First-principles data

Crystal & Space group & System & Theory & Remark & Result \\
\hline
ordered Ta0.5Nb0.5VO5 & P1 & neutral v_O (site 7 of 10), 28-atom cell & HSE & - & mean outward relaxation of the nearest neighbours around the defect 0.798 angstrom; largest displacement of a host atom 0.800 angstrom \\
Ag3Cu2Al3 & P3m1 & neutral Al_Cu (next to 3 Al and 9 Cu), 32-atom cell & r²SCAN & - & mean outward relaxation of the nearest neighbours around the defect 0.040 angstrom; largest displacement of a host atom 0.144 angstrom \\
La2PbI2 & P-3m1 & neutral Pb vacancy, 35-atom cell & r²SCAN+D3(BJ) & - & mean outward relaxation of the nearest neighbours around the defect 0.004 angstrom; largest displacement of a host atom 0.064 angstrom \\
ZrPtSe2Te2 & P-3m1 & neutral Se_Te, 24-atom cell & r²SCAN+rVV10 & - & mean outward relaxation of the nearest neighbours around the defect -0.033 angstrom; largest displacement of a host atom 0.101 angstrom \\
Ta2O5 & Cmmm & neutral V_O (site 2 of 3), 28-atom cell & r²SCAN & - & mean outward relaxation of the nearest neighbours around the defect -0.024 angstrom; largest displacement of a host atom 0.139 angstrom \\
Au3Ag2 & I4/mmm & neutral Ag_Au (next to 8 Ag and 4 Au), 25-atom cell & r²SCAN & - & mean outward relaxation of the nearest neighbours around the defect -0.001 angstrom; largest displacement of a host atom 0.011 angstrom \\
Al6N5P & P31m & neutral N_Al (site 2 of 3), 36-atom cell & HSE & - & mean outward relaxation of the nearest neighbours around the defect 0.119 angstrom; largest displacement of a host atom 0.242 angstrom \\
Li2MnI5 & Cm & neutral V_Li, 32-atom cell & r²SCAN & - & mean outward relaxation of the nearest neighbours around the defect -0.004 angstrom; largest displacement of a host atom 0.256 angstrom \\
Nb2Pt9Au & P4/mmm & neutral Pt vacancy (site 1 of 4), 24-atom cell & r²SCAN & - & mean outward relaxation of the nearest neighbours around the defect -0.006 angstrom; largest displacement of a host atom 0.036 angstrom \\
Sc2Ag3 & I4/mmm & neutral Sc_Ag (next to 6 Ag and 8 Sc), 25-atom cell & r²SCAN & - & mean outward relaxation of the nearest neighbours around the defect -0.017 angstrom; largest displacement of a host atom 0.182 angstrom \\
Ag5Al7 & Pm & neutral V_Ag (site 2 of 5), 24-atom cell & r²SCAN & - & mean outward relaxation of the nearest neighbours around the defect -0.051 angstrom; largest displacement of a host atom 0.096 angstrom \\
In4N2PAs & P3m1 & neutral V_In (next to 3 N), 32-atom cell & r²SCAN & - & mean outward relaxation of the nearest neighbours around the defect 0.281 angstrom; largest displacement of a host atom 0.377 angstrom \\
La2Mn3RhP4 & P-4m2 & neutral V_P (next to 4 Mn), 30-atom cell & r²SCAN & - & mean outward relaxation of the nearest neighbours around the defect -0.047 angstrom; largest displacement of a host atom 0.347 angstrom \\
ZrNiGe2 & P4/nmm & neutral V_Zr, 32-atom cell & r²SCAN & - & mean outward relaxation of the nearest neighbours around the defect -0.035 angstrom; largest displacement of a host atom 0.085 angstrom \\
Au4CuInSn6 & P1 & neutral V_Sn (next to 4 Au and 2 Cu), 24-atom cell & r²SCAN & - & mean outward relaxation of the nearest neighbours around the defect 0.030 angstrom; largest displacement of a host atom 0.335 angstrom \\
Cu6InSi & Pmm2 & neutral V_Cu (site 1 of 4), 32-atom cell & r²SCAN & - & mean outward relaxation of the nearest neighbours around the defect -0.019 angstrom; largest displacement of a host atom 0.077 angstrom \\
NbSi3C4 & Pm & neutral C_Si (site 1 of 6), 32-atom cell & r²SCAN & - & mean outward relaxation of the nearest neighbours around the defect -0.178 angstrom; largest displacement of a host atom 0.213 angstrom \\
Ca3Pd2As4 & C2/m & neutral V_Ca (site 1 of 2), 36-atom cell & r²SCAN & - & mean outward relaxation of the nearest neighbours around the defect -0.019 angstrom; largest displacement of a host atom 0.122 angstrom \\
La2PbSnO6 & R3 & neutral V_Pb, 40-atom cell & r²SCAN & - & mean outward relaxation of the nearest neighbours around the defect 0.043 angstrom; largest displacement of a host atom 0.391 angstrom \\
LaCo2BP & I4mm & neutral P vacancy, 25-atom cell & r²SCAN & - & mean outward relaxation of the nearest neighbours around the defect 0.004 angstrom; largest displacement of a host atom 0.066 angstrom \\
BaTi2Nb2O6 & P4/mmm & neutral V_O (3-fold site), 33-atom cell & r²SCAN & - & mean outward relaxation of the nearest neighbours around the defect 0.148 angstrom; largest displacement of a host atom 0.176 angstrom \\
Nb7V & I4/mmm & neutral Nb vacancy (next to 13 Nb and 1 V), 32-atom cell & r²SCAN & doubtful: the result may have an error that comes from the set-up or the analysis & mean outward relaxation of the nearest neighbours around the defect -0.022 angstrom \\
Pd5Al2 & P-1 & neutral Pd-on-Al antisite, 28-atom cell & r²SCAN & - & mean outward relaxation of the nearest neighbours around the defect 0.040 angstrom; largest displacement of a host atom 0.305 angstrom \\
Ba2MgAg3Sn4 & P-4m2 & neutral Ag vacancy (5-fold site), 30-atom cell & r²SCAN & - & mean outward relaxation of the nearest neighbours around the defect -0.106 angstrom; largest displacement of a host atom 0.154 angstrom \\
ordered Mg0.125Cd0.875Se0.5Te0.5 & P3m1 & neutral V_Se (site 1 of 4), 48-atom cell & r²SCAN & - & mean outward relaxation of the nearest neighbours around the defect -0.418 angstrom; largest displacement of a host atom 1.037 angstrom \\
MgPtPdAg & Pmmm & neutral Pd_Pt, 32-atom cell & r²SCAN & - & mean outward relaxation of the nearest neighbours around the defect 0.004 angstrom; largest displacement of a host atom 0.019 angstrom \\
La4Rh & I4_1/amd & neutral La_Rh, 30-atom cell & r²SCAN & - & mean outward relaxation of the nearest neighbours around the defect 0.209 angstrom; largest displacement of a host atom 0.238 angstrom \\
Ti2TaC2N & P-3m1 & neutral V_C, 24-atom cell & r²SCAN & - & mean outward relaxation of the nearest neighbours around the defect 0.057 angstrom; largest displacement of a host atom 0.074 angstrom \\
ordered GaP0.625As0.375 & R3m & neutral Ga_P (site 2 of 5), 48-atom cell & r²SCAN & - & mean outward relaxation of the nearest neighbours around the defect 0.063 angstrom; largest displacement of a host atom 0.093 angstrom \\
V2ZnN & P6_3/mmc & neutral N_Zn, 32-atom cell & r²SCAN & - & mean outward relaxation of the nearest neighbours around the defect -0.020 angstrom; largest displacement of a host atom 0.090 angstrom \\
Ba7BiSb2O2 & I4/mmm & neutral V_Ba (site 2 of 3), 24-atom cell & r²SCAN & - & mean outward relaxation of the nearest neighbours around the defect 0.263 angstrom; largest displacement of a host atom 0.276 angstrom \\
Hf2Zr3Sb3 & P6_3/mcm & neutral V_Zr, 32-atom cell & r²SCAN & - & mean outward relaxation of the nearest neighbours around the defect -0.117 angstrom; largest displacement of a host atom 0.245 angstrom \\